Computed values

[r²SCAN on HSE06 geometries] HfZrO4 [Pc], Y on Zr's site next to Y on Zr's site, polar orthorhombic phase, Hf and Zr in alternate (001) planes, charge -1, spin 1/2, about C1 symmetry, nucleus: Hf with 7 O at 2.05 to 2.21 Å, 2.17 Å from the atom with the most spin (remark: this charge is never the stable one; the isotropic part lacks core polarization): isotropic ¹⁷⁷Hf hyperfine coupling a = -18.5 MHz, axial ¹⁷⁷Hf hyperfine coupling b (A∥ = a + 2b) = 0.56 MHz
[HSE06 hybrid DFT] baddeleyite-type HfO₂, In-Sn pair (In_Hf–Sn_Hf), charge 0, spin 1/2, about C1 symmetry, nucleus: Hf with 7 O at 2.04 to 2.22 Å, 2.22 Å from the atom with the most spin (remark: a lower, rearranged state exists; the isotropic part lacks core polarization): isotropic ¹⁷⁷Hf hyperfine coupling a = -15.2 MHz, axial ¹⁷⁷Hf hyperfine coupling b (A∥ = a + 2b) = -0.71 MHz
[PBEsol on HSE06 geometries] monoclinic ZrO₂ [No. 14], Hf-Y pair (Hf_Zr–Y_Zr), charge +1, spin 1, about C1 symmetry, nucleus: Hf with 7 O at 2.04 to 2.26 Å, part of the defect, 3.83 Å from the atom with the most spin (remark: the isotropic part lacks core polarization): isotropic ¹⁷⁷Hf hyperfine coupling a = -0.25 MHz, axial ¹⁷⁷Hf hyperfine coupling b (A∥ = a + 2b) = 0.03 MHz
[PBEsol on HSE06 geometries] HfSiO4 [I41/amd], N on O's site next to P on Si's site, charge -1, spin 1/2, about C1 symmetry, nucleus: Hf with 8 O at 2.17 to 2.30 Å, with the most spin (remark: hardly checked against measurements for such a metal; this charge is never the stable one; not a gapped ground state in this method; the orbital term is left out, and may be large; the isotropic part lacks core polarization): isotropic ¹⁷⁷Hf hyperfine coupling a = -56.6 MHz, axial ¹⁷⁷Hf hyperfine coupling b (A∥ = a + 2b) = -13.0 MHz
[PBEsol on HSE06 geometries] α-quartz GeO2 [P3121], Al on Ge's site next to Hf on Ge's site, charge 0, spin 1/2, about C1 symmetry, nucleus: Hf with 4 O at 1.91 to 2.03 Å, part of the defect, 2.03 Å from the atom with the most spin (remark: HSE06, which gave the structure, may spread the hole too far; the isotropic part lacks core polarization): isotropic ¹⁷⁷Hf hyperfine coupling a = -19.5 MHz, axial ¹⁷⁷Hf hyperfine coupling b (A∥ = a + 2b) = 4.87 MHz